C32H26N2O4 in P-1 | r²SCAN+SOC | SOC-induced valence-band spin splitting 0.00 meV | spin-splitting coefficient α_VB 0.00 eV Å | conduction-electron spin splitting 0.00 meV | conduction-band spin-splitting coefficient α 0.00 eV Å
Sc6AsP3S2 in C2/m | r²SCAN | Sc 3d contribution to N(E_F) in states per eV per Sc atom 0.46 | As 4s contribution to N(E_F) in states per eV per As atom 0.002 | As 4p contribution to N(E_F) in states per eV per As atom 0.075 | P 3p contribution to N(E_F) in states per eV per P atom 0.060 | S 3p contribution to N(E_F) in states per eV per S atom 0.056